Calculated properties

Compound	Space group	Theory	Elastic modulus c11 [GPa]	Elastic modulus c12 [GPa]	Elastic modulus c13 [GPa]	Elastic modulus c22 [GPa]	Elastic modulus c23 [GPa]	Elastic modulus c33 [GPa]
Sc2RhB6	Pbam	r2SCAN	520	96.6	90.9	509	93.8	413